Simulation summary

crystal; symmetry; system; theory; remark; result
Cu3POSe3; Cm; B on P's site; the study of a defect (r2SCAN, against HSE06's band edges); -; "ΔHf of the defect at EF = E_VBM + Eg/2 in its most favorable growth limit 2.84 eV; defect formation energy at mid-gap on the lowest-energy site under the most favorable growth conditions 2.84 eV"
spinel CdCo2O4; -; -; r2SCAN+rVV10; -; average volume per atom 10.3 Å3/atom
(100) In3Ni5PbRhSn2 surface; Pmm2; -; the study of adsorption in BEEF-vdW (on RPBE's structures); -; "standard deviation of the hydrogen adsorption energy over the BEEF-vdW ensemble 0.10 eV; standard deviation of the sulfur adsorption energy over the BEEF-vdW ensemble 0.19 eV; BEEF-vdW ensemble uncertainty in the adsorption energy difference between H and S 0.11 eV"
MgNi6Si4; P-6m2; -; r2SCAN; -; bulk modulus K 180 GPa
(001) HoScTe surface; P4/nmm; -; RPBE; -; "DFT-RPBE COOH adsorption energy -1.68 eV; DFT-RPBE HCOO adsorption energy -3.35 eV; DFT-RPBE adsorption energy of COOH relative to that of HCOO 1.673 eV"
(10-12) Mn3Ru2Si3 surface; P63/mcm; -; r2SCAN; perhaps lowered by a distortion; surface energy σ 1.38 J/m^2
N3Y4; R-3m; -; PBEsol; -; average volume per atom 16.9 Å3/atom
B2 NiGa; Pm-3m; -; r2SCAN; -; mean energy for a set of vacant lattice sites 0.06 eV
(31-40) Ba2Ge3Zn6 surface; P-62m; -; r2SCAN; perhaps lowered by a distortion; surface energy σ 0.70 J/m^2
Al9Co2Y3; Immm; -; r2SCAN; -; total magnetic moment per atom 0.00 μB/atom
orthorhombic InLaO3; Pnma; -; r2SCAN+rVV10; -; formation enthalpy -2.87 eV atom⁻¹
(0001) P3Pb2Sn2 surface; R-3m; -; r2SCAN+rVV10; -; work function 3.87 eV